{"formula": "amorphous SiO2 bearing 4.1 OH groups per square nanometer", "case": "O atom (in a molecule with no bond to the surface; bonded to C and Si) of intact adsorbed Si(nPr)(OMe)3, coverage = 0.69/nm2", "xc": "r2SCAN ΔSCF on r2SCAN+rVV10 geometries", "remark": "its lab check passed, but had no case like this; one small patch, and a learned potential made the glass; the surface is metastable, as it has a lower form", "O 1s XPS peak position on a binding-energy scale zeroed at the adsorbate-free surface's vacuum level and calibrated with one measured line [eV]": 537.89, "EB(O 1s) − EB(substrate O 1s) [eV]": -0.32, "O 1s CLS in the initial-state approximation, relative to the substrate peak [eV]": -0.53, "final-state component of the O 1s CLS (referenced to the substrate line) [eV]": 0.21}
{"formula": "hydroxylated α-Al2O3(0001) surface with 15.3 bridging OH groups per nm²", "case": "surface O atom (bonded to H and 2 Al, and to Ru of the adsorbate; donating 2 H bonds to O; level with the adsorbate-free surface's top heavy atom; one of 2 alike) beside the adsorbed product of the step O-H* + Ru(EtCp)2 → O-Ru(EtCp)* + EtCpH, coverage = 0.73/nm2", "xc": "HSE06 ΔSCF on r2SCAN+rVV10 geometries", "remark": "its lab check passed, but had no case like this; the product may have lower forms", "O 1s XPS peak position on a binding-energy scale zeroed at the adsorbate-free surface's vacuum level and calibrated with one measured line [eV]": 535.54, "EB(O 1s) − EB(substrate O 1s) [eV]": 1.39}
{"formula": "OH-terminated m-HfO2(-111) (terminal OH: 2.3 nm⁻², bridging OH: 2.3 nm⁻²)", "case": "surface O atom (bonded to 3 Hf, and to Si of the adsorbate; 1.3 Å below the adsorbate-free surface's top heavy atom) beside reacted SiCl2 (split into ClSi (on Hf and O) and Cl (on Hf)), coverage = 0.76/nm2", "xc": "PBEsol ΔSCF on r2SCAN+rVV10 geometries", "remark": "its lab check passed, but had no case like this; other products may be lower", "O 1s XPS peak position on a binding-energy scale zeroed at the adsorbate-free surface's vacuum level and calibrated with one measured line [eV]": 536.28, "EB(O 1s) − EB(substrate O 1s) [eV]": 0.93}
{"formula": "clean amorphous InGaZnO4", "case": "O atom (bonded to C; one of 5 alike) of intact adsorbed W(CO)6, coverage = 0.86/nm2", "xc": "PBEsol ΔSCF on r2SCAN+rVV10 geometries", "remark": "its lab check passed, but had no case like this; one small patch, and a learned potential made the glass; a bond of the surface opens", "O 1s XPS peak position on a binding-energy scale zeroed at the adsorbate-free surface's vacuum level and calibrated with one measured line [eV]": 539.07, "EB(O 1s) − EB(substrate O 1s) [eV]": 2.98}
{"formula": "hydroxylated monoclinic ZrO2(-111), with 4.5 bridging OH per nm²", "case": "surface O atom (bonded to 3 Zr, and to Zr of the adsorbate; 0.9 Å below the adsorbate-free surface's top heavy atom) beside the adsorbed product of the step O-Zr(C5H5)(NMe2)2* + O3 → O-Zr(NMe2)2(C5H5O3)* (earlier: ZrCp(NMe2)3 binds at O-H and loses NMe2 as HNMe2), coverage 0.75 per nm²", "xc": "PBEsol ΔSCF on r2SCAN+rVV10 geometries", "remark": "its lab check passed, but had no case like this; the product may have lower forms", "O 1s XPS peak position on a binding-energy scale zeroed at the adsorbate-free surface's vacuum level and calibrated with one measured line [eV]": 534.82, "EB(O 1s) − EB(substrate O 1s) [eV]": -0.01}
{"formula": "(111)-oriented CoSi2 with a bare surface ending in the atomic planes Si, Co, Si", "case": "O atom (in C4CoO4; bonded to C, and to Si of the surface) of reacted Co2(CO)8 (split into 2 × C4CoO4 (on Co and Si)), coverage = 0.91/nm2", "xc": "r2SCAN ΔSCF on r2SCAN+rVV10 geometries", "remark": "its lab check passed, but had no case like this; other products may be lower", "BE(O 1s) relative to the Fermi edge with single-line experimental calibration [eV]": 532.21}
{"formula": "bare Co(0001)", "case": "O atom (in Cl2MoO; bonded to Mo, and to 2 Co of the surface) of the adsorbed product of the step MoO2Cl2 → MoOCl2* + O*, coverage 1.19 per nm²", "xc": "r2SCAN ΔSCF on r2SCAN+rVV10 geometries", "remark": "its lab check passed, but had no case like this; the product may have lower forms", "BE(O 1s) relative to the Fermi edge with single-line experimental calibration [eV]": 530.55}
{"formula": "dimerized Si(100) (2×1) fully covered by OH/H pairs, one per dimer, with the OH groups in line along one side of the row", "case": "surface O atom (bonded to H and Si, and to Ga of the adsorbate; donating an H bond to O; level with the adsorbate-free surface's top heavy atom) beside intact adsorbed GaMe3, coverage = 0.85/nm2", "xc": "r2SCAN ΔSCF on r2SCAN+rVV10 geometries", "remark": "its lab check passed, but had no case like this", "O 1s XPS peak position on a binding-energy scale zeroed at the adsorbate-free surface's vacuum level and calibrated with one measured line [eV]": 536.95}
{"formula": "amorphous Ta2O5 between TiN(001) electrodes with 5.2 more O per nm²", "case": "O atom (bonded to 2 Ta at 1.83 to 2.02 Å with an angle of 139°; 4.0 Å into the amorphous Ta2O5 from the electrode's outer plane) in a stack", "xc": "r2SCAN ΔSCF", "remark": "atoms' shifts narrowly missed their lab check; one small model of the interface; the oxide's binding energies are probably too high", "O 1s XPS peak position in binding energy (EF = 0, calibrated to one measured peak) [eV]": 530.73}
{"formula": "bare Mo(110) slab", "case": "O atom (in CO; bonded to C, and to Mo of the surface) of reacted COS (split into CO (on Mo) and S (on Mo)), coverage = 0.89/nm2", "xc": "PBEsol ΔSCF on r2SCAN+rVV10 geometries", "remark": "its lab check passed, but had no case like this; other products may be lower", "BE(O 1s) relative to the Fermi edge with single-line experimental calibration [eV]": 531.10}
{"formula": "monoclinic HfO2(010) between TiN(001) electrodes", "case": "O atom (bonded to 3 Hf at 2.04 to 2.13 Å; 2.6 Å from the defect's centre; 4.3 Å into the monoclinic HfO2(010) from the electrode's outer plane) at F on O's site (2.1 Å into the monoclinic HfO2(010) from the electrode's outer plane) in a stack", "xc": "r2SCAN ΔSCF", "remark": "atoms' shifts narrowly missed their lab check; one small model of the interface; the stack has a lower, rebuilt form; includes a wider rearrangement of the stack; atoms move off their sites; the oxide's binding energies are probably too high", "O 1s XPS peak position in binding energy (EF = 0, calibrated to one measured peak) [eV]": 531.53}
{"formula": "hydroxylated tetragonal SrTiO3(001), SrO-ended, with 3.3 OH that bridge two Sr and 3.3 lattice OH per nm²", "case": "surface O atom (bonded to H and 2 Sr; accepting an H bond from O; level with the surface's top heavy atom; one of 4 alike)", "xc": "PBEsol ΔSCF on r2SCAN+rVV10 geometries", "remark": "its lab check passed, but had no case like this; the real surface's full reconstruction is left out; the surface is metastable, as it has a lower form", "binding energy Eb of the oxygen 1s level with respect to the vacuum level on a scale anchored to one measured peak [eV]": 534.60, "EB(O 1s) − EB(substrate O 1s) [eV]": 1.89}
{"formula": "gaseous trimethoxyborane (B(OMe)3)", "case": "O atom (bonded to B and C; one of 3 alike), single molecule in vacuum", "xc": "RPBE ΔSCF on r2SCAN+rVV10 geometries", "binding energy Eb of the oxygen 1s level with respect to the vacuum level on a scale anchored to one measured peak [eV]": 538.24, "XPS chemical shift of O 1s vs. O bonded to 2 H in H2O(g) [eV]": -1.66}